polar Pca2₁ phase of ZrO2 with 3.12 cat.% Sc and 3.12 cat.% V, stress-free, one Zr30ScVO64 SQS, monodomain, 1 = long axis, 3 = polarization direction with fluorite as the nonpolar reference by r2SCAN+rVV10 (remark: not checked against measurements) -> elastic modulus C11 329 GPa, elastic modulus C22 372 GPa, elastic modulus C33 369 GPa, elastic modulus C23 122 GPa, elastic modulus C13 97 GPa, elastic modulus C12 125 GPa
polar orthorhombic (Pca21) Hf0.5Zr0.5O2 with Er on 18.8% of the cation sites and compensating vacancies on 4.69% of the O sites, stress-free, one quasi-random Hf13Zr13Er6O61 cell, single domain, axis 1 the long one and 3 along the polarization as counted from fluorite by r2SCAN+rVV10 (remark: not checked against measurements; the polar phase is strongly distorted; a more distorted form of the stress-free polar phase is lower) -> elastic modulus C11 346 GPa, elastic modulus C22 386 GPa, elastic modulus C33 373 GPa, elastic modulus C23 129 GPa, elastic modulus C13 108 GPa, elastic modulus C12 140 GPa
Zn/O co-substituted wurtzite Al0.75Sc0.25N (2.08% of cation sites Zn, 2.08% of anion sites O), cell and ions relaxed to zero stress, one Al35Sc12ZnN47O SQS cell, single ferroelectric domain by HSE06 (remark: not checked against measurements) -> elastic modulus C11 328 GPa, elastic modulus C12 145 GPa, elastic modulus C13 129 GPa, elastic modulus C33 246 GPa, elastic modulus C44 105 GPa
polar orthorhombic HfO2 (space group 29) with a cation-site Ti fraction of 12.5%, single-domain (001) epitaxial film at 0% in-plane biaxial strain, single Hf28Ti4O64 SQS, 1 ∥ long axis, 3 ∥ polarization defined relative to the fluorite phase by r²SCAN (remark: not checked against measurements) -> elastic modulus C11 260 GPa, elastic modulus C22 386 GPa, elastic modulus C33 382 GPa, elastic modulus C23 109 GPa, elastic modulus C13 52 GPa, elastic modulus C12 86 GPa